Computed values

An O atom (bonded to 1 In, 1 Ga and 2 Zn; 2.78 Å from the defect) at an O vacancy holding two H (charge +2; as one H on metal and a hydroxyl; the missing O was bonded to 1 In, 1 Ga and 2 Zn; nearest metals Ga at 1.8 Å, Zn at 2.1 Å, In at 2.3 Å, Zn at 2.5 Å and Zn at 3.3 Å) in amorphous InGaZnO4 cooled from the melt at 270 K/ps was studied in DFT-r2SCAN (remark: such values missed their lab check; a learned potential made the glass; the sign means little, as η is near 1), where its ¹⁷O C_Q equals 2.99 MHz and its electric-field-gradient (EFG) asymmetry η equals 0.90.